Calculated properties

## GaAlZnSe₂STe (P1, No. 1)
PET-MAD-S 1.6 (machine-learned potential) results
compression modulus: 42 GPa

## VTaHf₂C₄ (I4/mmm, No. 139)
DFT-PBEsol results
compression modulus: 280 GPa

## Al₃Ni₂Mn (P4/mmm, No. 123)
DFT-PBEsol results
compression modulus: 162 GPa

## ordered RbI₀.₅Cl₀.₅ (Amm2, No. 38)
HSEsol results
compression modulus: 12 GPa

## MgCdGe2As4 (I-4)
PET-OMat-S (machine-learned potential) results
compression modulus: 50 GPa

## SnGa₂Te₄ (C2/m, No. 12)
DFT-PBEsol results
compression modulus: 27 GPa

## GaCdCsCl₆ (P312, No. 149)
MACE-MPA-0+D3(BJ) (machine-learned potential) results
compression modulus: 18 GPa

## Zn₃Au₄Zr (P4/mmm, No. 123)
DFT-PBEsol results
compression modulus: 140 GPa